Computed values

silicon substituting for copper at the (211) twin boundary in θ-CuAl2 (solute coverage of one atom per 0.74 nm²) was studied in DFT (r2SCAN) (remark: not checked against measurements), where its impurity segregation energy at the most favourable site with respect to a substitutional lattice site in bulk CuAl2 (negative = exothermic) equals -0.16 eV.